r2SCAN predicts that TlAs [Fm-3m] has a magnetization M of 0.00 μB/atom. r2SCAN gives Li₂MgSb [Fm3̄m, no. 225] a magnetization M of 0.00 μB/atom. r2SCAN predicts that Sr₂Os₃B₅ [C2, no. 5] has a magnetization M of 0.00 μB/atom. optB86b-vdW gives Zr₂TeSe [P6̄m2, no. 187] a magnetization M of 0.00 μB/atom. r2SCAN+U gives LiYMo3O8 [P3m1] a magnetization M of 0.00 μB/atom. r2SCAN predicts that Li₆SrRh₂ [P6/mmm, no. 191] has a magnetization M of 0.00 μB/atom. r2SCAN gives Cu₃Si₄P₇ [Imm2, no. 44] a magnetization M of 0.00 μB/atom. r2SCAN predicts that RuCuGa₂ [P4/mmm, no. 123] has a magnetization M of 0.00 μB/atom. r2SCAN gives Lu2Rh [I4/mmm] a magnetization M of 0.00 μB/atom. r2SCAN+rVV10 predicts that Ba₂La₂N₃Br [R3̄m, no. 166] has a magnetization M of 0.00 μB/atom. r2SCAN predicts that MoH [P4₂/mmc, no. 131] has a magnetization M of 0.00 μB/atom. r2SCAN+rVV10 predicts that BaBeS₂ [I4̄m2, no. 119] has a magnetization M of 0.00 μB/atom. r2SCAN+rVV10 gives SnGeSe3 [Cmc21] a magnetization M of 0.00 μB/atom. HSE06 gives Ba₂HfS₄ [I4/mmm, no. 139] a magnetization M of 0.00 μB/atom. r2SCAN gives Mg2PdSi [F-43m] a magnetization M of 0.00 μB/atom. r2SCAN+rVV10 predicts that LiIr2Zn2 [R-3m] has a magnetization M of 0.00 μB/atom. r2SCAN predicts that ScSbS₃ [Pnma, no. 62] has a magnetization M of 0.00 μB/atom. r2SCAN+rVV10 predicts that KAlGe [P4/nmm, no. 129] has a magnetization M of 0.00 μB/atom. r2SCAN+D4 gives Sb₂TeSe₂ [R3̄m, no. 166] a magnetization M of 0.00 μB/atom. r2SCAN gives MgMo₂CH₄ [P3̄m1, no. 164] a magnetization M of 0.00 μB/atom. r2SCAN predicts that CaC [C2/m, no. 12] has a magnetization M of 0.00 μB/atom. r2SCAN predicts that Ca₇Mg₅Te₄O₂₄ [P4̄, no. 81] has a magnetization M of 0.00 μB/atom. r2SCAN+rVV10 predicts that ZnBN [P6̄m2, no. 187] has a magnetization M of 0.00 μB/atom. r2SCAN+rVV10 predicts that CaBe₂Ge₂ [I4/mmm, no. 139] has a magnetization M of 0.00 μB/atom.